| Formula | Symmetry | Functional | Enthalpy of mixing ΔH_mix from the R3 end members In4Al2P3As3 and In4Al2P3Sb3 [meV atom⁻¹] |
|---|---|---|---|
| In4Al2P3SbAs2 | R3, rhombohedral | PBEsol | 4.958 |
| In4Al2P3Sb2As | R3 | r2SCAN | 7.972 |